Calculated properties

Q: What does r2SCAN give for an In atom (bonded to 4 O; to 5 O without the defect; 2.55 Å from the defect) at an O vacancy holding one H (charge +1; as H on metal; the missing O was bonded to 3 In and 1 Ga; nearest metals Ga at 1.9 Å, In at 2.3 Å, In at 2.4 Å, In at 2.5 Å and In at 3.0 Å) in low-density amorphous InGaZnO4 (5.53 g/cm³) (remark: such values missed their lab check, which had only other elements; a learned potential made the glass)?
A: The indium-115 quadrupolar coupling C_Q is -260 MHz and the η (EFG) is 0.52.